Simulation summary

## W₃GaC₂ (space group No. 194), -2.4% equibiaxial strain in (0001)
SCAN results
density of states within about 0.4 eV of the Fermi level: 0.621 states/eV per atom

## Ge₅C (space group No. 69)
GFN1-xTB (tight binding) results
density of states within about 0.4 eV of the Fermi level: 0.262 states/eV per atom